Computed values

WC gives rhombohedral BiAlO3 (R3m) (remark: doubtful: it includes the strain energy of another functional's geometry) a heat of formation of -1.84 eV atom⁻¹.